## Ti2SeO [P-62m]
BEEF-vdW results
V/N: 14 Å3/atom